We ran PBEsol+D3(BJ) on Li2LaIn (No. 225) and found that its average DOS within approximately ±0.2 eV of the Fermi level is 0.250 states/eV per atom and its average v_F is 3.613 10⁵ m/s.

When HfNi2Si2 (No. 139) (under uniaxial strain of +2% in the [001] direction, other dimensions fixed) is calculated with RPBE, the average DOS within approximately ±0.2 eV of the Fermi level is 0.580 states/eV per atom, the E_strained − E_unstrained is 4.905 meV atom⁻¹ and the σ (uniaxial, tension positive) is 5.016 GPa.

We ran WC on WP (No. 187) (under biaxial strain of -1.5% in the (0001) plane) and found that its average DOS within approximately ±0.2 eV of the Fermi level is 0.357 states/eV per atom, its average v_F is 7.213 10⁵ m/s, its E_strained − E_unstrained is 9.014 meV atom⁻¹ and its mean in-plane normal stress in the tension-positive convention is -6.455 GPa.

When ZrTaSiGe (No. 25) (under biaxial strain of +0.5% in the (010) plane) is calculated with PBE, the average DOS within approximately ±0.2 eV of the Fermi level is 0.420 states/eV per atom.

We ran LDA on GaAl3As4 (P-3m1) (-2.4% biaxial strain in the (11-20) plane) and found that its average DOS within approximately ±0.2 eV of the Fermi level is 0.284 states/eV per atom.

We ran PBE on GePb2C2Sn (No. 156) and found that its average DOS within approximately ±0.2 eV of the Fermi level is 0.444 states/eV per atom.

When La2RuAlO6 (No. 123) (P = 12 GPa) is calculated with TPSS, the average DOS within approximately ±0.2 eV of the Fermi level is 0.263 states/eV per atom, the spin polarization near E_F is -28.19 % and the largest single-site spin moment (m_max) is 0.529 μB.

We ran WC on HfCo2 (No. 227) and found that its average DOS within approximately ±0.2 eV of the Fermi level is 1.330 states/eV per atom and its largest single-site spin moment (m_max) is 0.000 μB.